vdW-DF-cx gives Y₄Ir₂AgAuC₂ (space group I4/mmm) (remark: doubtful: it includes the strain energy of another functional's geometry) a mixing enthalpy with respect to P4/mmm Y₂IrAuC and P4/mmm Y₂IrAgC of -0.649 meV per atom.